{"compound": "gas-phase dissociation AsH2(iPr) → AsH2 + iPr", "method": "PBE0-D3(BJ)//ωB97X-D3(BJ)", "remark": "not checked against measurements", "bond dissociation energy at 0 K [eV]": 2.36}
{"compound": "gas-phase dissociation GaMe(SMe) → GaMe + SMe", "method": "B2GP-PLYP-D3(BJ)//ωB97X-D3(BJ)", "remark": "not checked against measurements", "bond dissociation energy at 0 K [eV]": 1.85}
{"compound": "the gas-phase dissociation SiF3(OPh) → SiF2(OPh) + F", "method": "B2GP-PLYP-D3(BJ)//ωB97X-D3(BJ)", "remark": "not checked against measurements", "bond dissociation energy at 0 K [eV]": 6.94}
{"compound": "gas-phase dissociation SiCl3(NEtMe) → SiCl2(NEtMe) + Cl", "method": "PBE0-D3(BJ)//ωB97X-D3(BJ)", "remark": "not checked against measurements", "bond dissociation energy at 0 K [eV]": 4.61}
{"compound": "the gas-phase dissociation Ta(NEt)Br3 → TaBr3 + NEt", "method": "ωB97M-V//ωB97X-D3(BJ)", "remark": "not checked against measurements; a ground state's spin is unsure", "bond dissociation energy at 0 K [eV]": 6.14}
{"compound": "gas-phase SiH₃(OCH₂CF₃) fragmenting into SiH₂(OCH₂CF₃) and atomic hydrogen", "method": "CCSD(T)//ωB97X-D3(BJ)", "remark": "not checked against measurements", "bond dissociation energy at 0 K [eV]": 3.95}
{"compound": "the gas-phase dissociation InH(OtBu) → In(OtBu) + H", "method": "CCSD(T)//ωB97X-D3(BJ)", "remark": "not checked against measurements", "bond dissociation energy at 0 K [eV]": 0.83}
{"compound": "gas-phase dissociation Ir(hfac)(C2H4) → Ir(hfac) + C2H4", "system": "hfac: hexafluoroacetylacetonato", "method": "r²SCAN-D4//ωB97X-D3(BJ)", "remark": "not checked against measurements", "bond dissociation energy at 0 K [eV]": 2.59}